Q: What does LDA give for F$_6$K$_2$Zr (P$\bar{3}$1m) (remark: doubtful: it includes the strain energy of another functional's geometry)?
A: The ΔH$_f$ is -3.6 eV atom⁻¹.

Q: What does SevenNet-0 (machine-learned potential) give for Sc2ZnGeO6 (R-3)?
A: The ΔH$_f$ is -2.5 eV atom⁻¹.